DFT results

Crystal; Space group; Method; Result
iron difluoride; C2/m, No. 12; r2SCAN+U; computed least direct gap 3.03 eV
titanium molybdenum manganese boride TiMo3Mn2B4; Amm2, No. 38; DFT-r2SCAN; volume 10.7 Å³ per atom
CsAl2I5Cl2; Fdd2, No. 43; DFT-PBE; volume 84.8 Å³ per atom
TiNbC; P3m1; r2SCAN+rVV10; formation energy -0.65 eV per atom
cryolite-type Na3LuF6; -; DFT-r2SCAN; magnetic moment 0.00 μB per atom
orthorhombic lanthanum scandium oxide; Pnma, No. 62; DFT-PBE; bulk modulus 153 GPa
cesium chromium sulfide CsCr3S3; P6_3/m, No. 176; DFT-r2SCAN; computed least direct gap 1.02 eV
gadolinium tungsten boride GdWB; P-62m, No. 189; DFT-r2SCAN; "largest atomic moment 7.04 μB; magnetisation 0.00 T; size of the spin polarisation at Fermi level 0.0 %; lead of parallel spins over the best other order -7 meV per magnetic atom"